First-principles data

C-substituted GaP (F-43m, 3.12% C occupancy on the P site, 7.7×10²⁰ cm⁻³), periodic array of neutral dopants, at the undoped r2SCAN lattice, site symmetry -43m by r²SCAN (remark: not checked against measurements) → mean nearest-neighbor distance of C 2.039 Å, displacement of C from the lattice site 0.00 Å, mean nearest-neighbor distance of the replaced atom in the undoped host 2.361 Å